DFT results

At the DFT-HSE06 level, N_O in a-Ga₂O₃ (at an O site with original Ga–O bond lengths of 1.83, 1.90 and 1.93 Å) (remark: a learned potential made the glass; not checked against measurements, and a related check on crystals missed; a single hole may be bound too weakly; one site in one model) shows a (+1/0) CTL below the CBM of 1.71 eV, a (0/-1) CTL below the CBM of 1.38 eV, a (+1/0) CTL above the VBM of 1.73 eV and a (0/-1) CTL above the VBM of 2.06 eV.
At the DD-PBE0 level, amorphous indium gallium zinc oxide (In:Ga:Zn = 1:3:2 in atomic ratio) with interstitial oxygen (local structure when q = 0: peroxide unit, one O bound to Ga/Zn/Zn at 1.87/2.06/2.44 Å, the other to Zn/Zn at 1.94/1.99 Å) (remark: a learned potential made the glass; not checked against measurements, and a related check on crystals missed; a single hole may be bound too weakly; one site in one model) shows a (0/-1) CTL below the CBM of 0.83 eV, a (-1/-2) CTL below the CBM of 2.29 eV, a (0/-1) CTL above the VBM of 3.15 eV and a (-1/-2) CTL above the VBM of 1.69 eV.
According to HISS, Cl on O's site in amorphous In-Ga-Zn oxide (In:Ga:Zn = 4:2:3) (mean over sites) (remark: a learned potential made the glass; not checked against measurements; some of its traps are shallow in r2SCAN, and may ionise in a larger cell) has a (+1/-1) CTL below the CBM of -0.69 eV.
According to DFT-HSE06, self-trapped holes (a peroxide at charge +2) in amorphous In-Ga-Zn oxide (In:Ga:Zn = 1:4:1) (on atoms within a few Å of an O site at the top of the valence band, originally bonded to Ga at 1.82 Å, Ga at 1.91 Å, In at 2.10 Å) (remark: a learned potential made the glass; not checked against measurements, and a related check on crystals missed; a single hole may be bound too weakly; one site in one model; includes a lasting rearrangement of the glass) has a (+2/+1) CTL below the CBM of 1.47 eV and a (+2/+1) CTL above the VBM of 1.56 eV.
According to DFT-HSE06, a-InGaZnO (In:Ga:Zn = 1:1:2) with one O atom replaced by F (O site originally coordinated by Zn (1.97 Å) and three In (2.12, 2.17 and 2.30 Å)) (remark: a learned potential made the glass; not checked against measurements; one site in one model; includes a lasting rearrangement of the glass) has a (+1/-1) CTL below the CBM of -0.13 eV.
According to DFT-HSE06, oxygen vacancy in amorphous In–Ga–Zn–O (In:Ga:Zn = 2:1:2) (161-atom model no. 5) (remark: a learned potential made the glass; not checked against measurements; the RPA puts such levels lower in energy; corrected for the glass's own relaxation) has an energy of the conduction band minimum relative to the (+2/0) transition level, between each charge state's most favourable site of -0.34 eV.
According to HSE06 (relaxed in HSE06), amorphous InGaZnO₄ (quenching rate = 3 K/ps) with one O atom replaced by N (at an O site with original Ga–O bond lengths of 1.89, 1.89 and 1.92 Å) (remark: a learned potential made the glass; not checked against measurements, and a related check on crystals missed; one site in one model; includes a lasting rearrangement of the glass) has a (+1/0) CTL below the CBM of 0.51 eV, a (0/-1) CTL below the CBM of 1.14 eV, a (+1/-1) CTL above the VBM of 1.76 eV, a (+1/0) CTL above the VBM of 2.08 eV and a (0/-1) CTL above the VBM of 1.44 eV.
According to DFT-r2SCAN, an O vacancy binding two H atoms in amorphous Ga-Zn-O (Ga:Zn = 1:1) (mean of the values at the individual sites) (remark: a learned potential made the glass; not checked against measurements; the RPA puts such levels lower in energy) has a (+2/0) CTL below the CBM of -0.20 eV and an E_c − E(+2/0), both charge states taken after any downhill hop of -0.10 eV.
According to DFT-r2SCAN, an interstitial O2 molecule in amorphous In-Ga-Zn oxide (In:Ga:Zn = 3:1:1) (at a site beside a void where it rests at charge 0 as a triplet O2 molecule, with O bonded to no metal, and O bonded to no metal) (remark: a learned potential made the glass; not checked against measurements, and a related check on crystals missed; one site in one model) has a (0/-2) CTL below the CBM of -0.08 eV.
According to DFT-HSE06, the peroxide state of self-trapped holes (charge +2) in amorphous In-Zn oxide with cation ratio In:Zn = 1:3 (on atoms near (within a few Å of) an O site of the highest valence state, which started with Zn bonds of 1.90, 1.92, 2.01 and 2.06 Å) (remark: a learned potential made the glass; not checked against measurements, and a related check on crystals missed; one site in one model) has a (+2/0) CTL below the CBM of 1.54 eV and a (+2/0) CTL above the VBM of 0.60 eV.
According to DD-PBE0, O-site N in amorphous In-Ga mixed oxide ([In]:[Ga] = 1:1) (fourfold oxygen site, bonds of 1.89, 1.92 and 2.20 Å to Ga and 2.16 Å to In before defect formation) (remark: a learned potential made the glass; not checked against measurements, and a related check on crystals missed; a single hole may be bound too weakly; one site in one model) has a (0/-1) CTL below the CBM of 1.49 eV and a (0/-1) CTL above the VBM of 2.26 eV.
According to HISS, F on O's site in amorphous In-Ga-Zn oxide (In:Ga:Zn = 1:2:1) (at an O site originally bonded to Ga at 1.88 Å, Zn at 2.03 Å, Zn at 2.12 Å, In at 2.32 Å) (remark: a learned potential made the glass; not checked against measurements; one site in one model; includes a lasting rearrangement of the glass) has a (+1/-1) CTL below the CBM of -0.20 eV.
At the DFT-HSE06 level, amorphous indium gallium zinc oxide (In:Ga:Zn = 1:3:6 in atomic ratio) with interstitial oxygen (at a site where it rests at charge 0 as a peroxide ion, with O bonded to Ga at 1.92 Å, Zn at 2.13 Å, Zn at 2.19 Å, and O bonded to Zn at 2.08 Å, Ga at 2.08 Å) (remark: a learned potential made the glass; not checked against measurements, and a related check on crystals missed; a single hole may be bound too weakly; one site in one model; includes a lasting rearrangement of the glass; a lower form of another sort isn't counted) shows a (-1/-2) CTL below the CBM of 1.81 eV and a (-1/-2) CTL above the VBM of 0.77 eV.
At the DFT-HSE06 level, amorphous indium gallium zinc oxide (In:Ga:Zn = 5:1:6 in atomic ratio) with interstitial oxygen (at a site where it rests at charge 0 as a peroxide ion, with O bonded to In at 2.17 Å, Zn at 2.21 Å, In at 2.55 Å, and O bonded to In at 2.13 Å, In at 2.38 Å, In at 2.41 Å) (remark: a learned potential made the glass; not checked against measurements, and a related check on crystals missed; the RPA puts such levels lower in energy; one site in one model) shows a (0/-2) CTL below the CBM of 0.50 eV.
According to DFT-HSE06, O-site N in amorphous In-Ga mixed oxide ([In]:[Ga] = 1:5) (at an O site with original Ga–O bond lengths of 1.80, 1.85 and 1.95 Å) (remark: a learned potential made the glass; not checked against measurements, and a related check on crystals missed; a single hole may be bound too weakly; one site in one model) has a (+1/0) CTL below the CBM of 1.95 eV, a (0/-1) CTL below the CBM of 0.86 eV, a (+1/0) CTL above the VBM of 1.24 eV and a (0/-1) CTL above the VBM of 2.33 eV.
At the HSE06 (relaxed in HSE06) level, O-site Cl in amorphous In-Zn mixed oxide ([In]:[Zn] = 2:1) (O site, first-shell In at 2.05, 2.10, 2.20 and 2.34 Å in the undefected cell) (remark: a learned potential made the glass; not checked against measurements; one site in one model; includes a lasting rearrangement of the glass) shows a (+1/-1) CTL below the CBM of -1.57 eV.